[DFT-r2SCAN] S1 Se1 W1, P_S in a sheet, 1 of 12 replaced (remark: doubtful: it includes the strain energy of another functional's geometry): substitutional energy = 2.03 eV
[HSE06@PBE] Ge1 Mg1 O6 Si1 Zn1 (R3, #146): calculated VBM–CBM gap = 5.21 eV
[WC] Cd6 Hg1 Mg5 S6 Te6 (P31m, #157) (remark: doubtful: it includes the strain energy of another functional's geometry): formation enthalpy = -0.66 eV per atom
[DFT-PBE] Ge3 N8 Sn3 (Pm, #6), neutral V_Sn (site 1 of 3), 28-atom host supercell (remark: doubtful): largest atomic spin magnetic moment = 0.535 μ_B
[DFT-PBEsol] Al4 Ba1 (100) surface (I4/mmm, #139), film thickness 4.6 Å: calculated VBM–CBM gap = 0.00 eV
[MACE-MPA-0 (machine-learned potential)] Al2 Cu3 (001) surface (C2/m, #12), film thickness 12.9 Å: surface energy = 1.40 J/m^2
[rev-vdW-DF2] Ge4 Si1 (001) surface (C2/m, #12), H-passivated thin film, t = 8.5 Å: valence band maximum below the vacuum level = 4.55 eV
[DFT-PBEsol] Ga3 Pt1 Y1 (I4̄m2, #119), Zn_Ga (5-fold site), 1 of 15 replaced: lattice parameter a = 4.054 Å, c lattice constant = 10.81 Å, average nearest-neighbor distance at the 5-coordinate dopant site = 2.480 Å, ΔV_atom/V_atom = -0.112 %
[DFT (LDA)] Hf2 O18 Pb1 Si6 Sr1 (P312, #149): calculated VBM–CBM gap = 3.96 eV
[AM05] Al2 O3 (112̄0) surface (R3m, #160), film thickness 7.5 Å (remark: doubtful: it includes the strain energy of another functional's geometry): surface energy = 1.85 J/m^2; vs experiment: Al2 O3 (phase not stated): mean surface energy = 0.905 J/m² (polycrystal)
[vdW-DF-C09] SrCaZnWO6 (Pc): formation enthalpy = -2.89 eV per atom
[DFT-PBEsol] Mg1 O3 Zn2 (100) surface (Cmc2₁, #36), film thickness 9.7 Å: average nearest-neighbor distance ⟨d_NN⟩ = 1.925 Å, slab thickness d between the centres of the outermost atoms = 8.096 Å, minimum nearest-neighbour distance = 1.862 Å